First-principles data

Crystal	Symmetry	Case	Theory	Result	experiment
C$_{2}$MoSi	P3m1, #156	-1.5% axial strain in the [0001] direction	PET-OMat-S (machine-learned potential)	lowest optical phonon at the zone centre (negative if imaginary) 136.1 cm⁻¹	-
ordered AlP$_{0.75}$As$_{0.25}$	R3m, #160	-	GFN1-xTB (tight binding)	lowest optical phonon at the zone centre (negative if imaginary) 55.26 cm⁻¹	-
wurtzite indium nitride	P6$_{3}$mc, #186	-	DFT-PBEsol	lowest optical phonon at the zone centre (negative if imaginary) 83.76 cm⁻¹	-
CaO$_{6}$Sn$_{2}$Sr	Fm$\bar{3}$m, #225	-	MACE-MPA-0 (machine-learned potential)	lowest optical phonon at the zone centre (negative if imaginary) -215.0 cm⁻¹	-
NiSi (nickel monosilicide)	Pmmn, #59	+3.6% biaxial (010) strain at constant perpendicular cell length	DFT (LDA)	lowest optical phonon at the zone centre (negative if imaginary) 158.9 cm⁻¹	-
GaSe	-	sheet	DFT-PBEsol	lowest optical phonon at the zone centre (negative if imaginary) 53.56 cm⁻¹	-
Br$_{3}$F$_{3}$La$_{2}$	P$\bar{6}$, #174	-	DFT-PBEsol	lowest optical phonon at the zone centre (negative if imaginary) 54.03 cm⁻¹	-
GeMg$_{2}$N$_{4}$Si	I$\bar{4}$, #82	under 5 GPa	DFT-PBEsol	lowest optical phonon at the zone centre (negative if imaginary) 269.8 cm⁻¹; mean electronic relative permittivity 4.707; long-wavelength refractive index (mean over directions) 2.170; birefringence (extraordinary less ordinary index) 0.085	-
AgNaO	I4/mmm, #139	+2% axial strain in the [001] direction	DFT-PBE	lowest optical phonon at the zone centre (negative if imaginary) 54.35 cm⁻¹; mean electronic relative permittivity 4.419; long-wavelength refractive index (mean over directions) 2.102	-
HgSeTeZn	R3m, #160	-	DFT-r2SCAN	lowest optical phonon at the zone centre (negative if imaginary) 28.28 cm⁻¹	-
CNdRh$_{3}$	Pm$\bar{3}$m, #221	-	SevenNet-l3i5 (machine-learned potential)	lowest optical phonon at the zone centre (negative if imaginary) 74.56 cm⁻¹	-
N$_{3}$Nb$_{2}$Ti	P$\bar{3}$m1, #164	-	MACE-MPA-0 (machine-learned potential)	lowest optical phonon at the zone centre (negative if imaginary) 88.78 cm⁻¹	-
BaHf$_{2}$O$_{6}$Sr	P4/mmm, #123	-	CHGNet 0.3.0 (machine-learned potential)	lowest optical phonon at the zone centre (negative if imaginary) 53.30 cm⁻¹	-
BaNbPt$_{4}$	F$\bar{4}$3m, #216	-	PET-OMat-S (machine-learned potential)	lowest optical phonon at the zone centre (negative if imaginary) -71.01 cm⁻¹	-
As$_{3}$Ga$_{2}$In	Imm2, #44	+4.5% axial strain in the [001] direction	DFT-PBEsol	lowest optical phonon at the zone centre (negative if imaginary) 59.43 cm⁻¹	-
ordered Mg$_{0.5}$Zn$_{0.5}$O	P3m1, #156	-	SevenNet-l3i5 (machine-learned potential)	lowest optical phonon at the zone centre (negative if imaginary) 129.2 cm⁻¹	-
AlS$_{4}$Ta	Cmmm, #65	-	SevenNet-0 (machine-learned potential)	lowest optical phonon at the zone centre (negative if imaginary) -65.00 cm⁻¹	-
wurtzite cadmium selenide	P6$_{3}$mc, #186	-1.5% axial strain in the [11$\bar{2}$0] direction	DFT-PBE	lowest optical phonon at the zone centre (negative if imaginary) 30.97 cm⁻¹	-
HfNbO4	P21212	-	PET-OMat-S (machine-learned potential)	lowest optical phonon at the zone centre (negative if imaginary) 97.12 cm⁻¹	-
LiAg2Cd	Fm-3m	-	PET-OMAD-S (machine-learned potential)	lowest optical phonon at the zone centre (negative if imaginary) 94.32 cm⁻¹	-
CNNbTa	Pmm2, #25	-	DFT-PBE	lowest optical phonon at the zone centre (negative if imaginary) 163.2 cm⁻¹	-
cubic aluminum antimonide	-	(001)-plane biaxial strain: -3%	DFT (LDA)	lowest optical phonon at the zone centre (negative if imaginary) 323.7 cm⁻¹; mean electronic relative permittivity 11.69; long-wavelength refractive index (mean over directions) 3.418	unstrained AlSb (F-43m): refractive index = 3.2 (optical region); unstrained AlSb (cubic, F-43m): electronic permittivity = 9.88
TlGaTe$_{2}$ (thallium gallium telluride)	I4/mcm, #140	uniaxial ε_[001] = -4.5%, ε$_{⊥}$ = 0	DFT-PBEsol	lowest optical phonon at the zone centre (negative if imaginary) 27.99 cm⁻¹	-
Pt4SiGe3	Pm	-	PET-OMat-S (machine-learned potential)	lowest optical phonon at the zone centre (negative if imaginary) 11.18 cm⁻¹	-
GeBiSbS4	I-4m2	-	DFT (LDA)	lowest optical phonon at the zone centre (negative if imaginary) -161.3 cm⁻¹	-
Ag$_{2}$AuIn	P3m1, #156	-	PET-OMat-S (machine-learned potential)	lowest optical phonon at the zone centre (negative if imaginary) 47.65 cm⁻¹	-
Al$_{2}$GaN$_{4}$Sc	P$\bar{4}$2m, #111	(001)-plane biaxial strain: +0.8%	DFT-PBEsol	lowest optical phonon at the zone centre (negative if imaginary) 205.1 cm⁻¹; mean electronic relative permittivity 5.720	-
O$_{8}$Ti$_{3}$W	C2/m, #12	-	PET-OMat-S (machine-learned potential)	lowest optical phonon at the zone centre (negative if imaginary) -134.9 cm⁻¹	-
tetragonal SrTiO3	I4/mcm	-3.6% biaxial strain in the (001) plane, other dimensions held	DFT-PBE	lowest optical phonon at the zone centre (negative if imaginary) -90.05 cm⁻¹; mean electronic relative permittivity 6.244; long-wavelength refractive index (mean over directions) 2.499; birefringence (extraordinary less ordinary index) -0.019	unstrained SrTiO3 (Pm-3m): electronic permittivity = 6.2 (from n squared), refractive index = 2.409 (single crystal, at 589 nm); unstrained SrTiO3 (phase not stated): size of the birefringence = 0.0024 (single crystal, fully 18O-substituted, approximate low-temperature maximum, under 1.40 kV/cm along [110], rotating analyzer)
orthorhombic chromium monoboride	-	uniaxial ε_[010] = +2%, ε$_{⊥}$ = 0	PET-OMat-S (machine-learned potential)	lowest optical phonon at the zone centre (negative if imaginary) 273.3 cm⁻¹	-
AgLiO$_{6}$Ta$_{2}$	R3, #146	-	SevenNet-l3i5 (machine-learned potential)	lowest optical phonon at the zone centre (negative if imaginary) 70.63 cm⁻¹	-
CoFeNiV	Pmmm, #47	-	SevenNet-0 (machine-learned potential)	lowest optical phonon at the zone centre (negative if imaginary) 34.02 cm⁻¹	-